Computed values

When the (100) surface of IrCo2 (Immm) (3.9 Å film) is calculated with SevenNet-l3i5 (machine-learned potential), the specific surface energy is 2.96 J/m^2.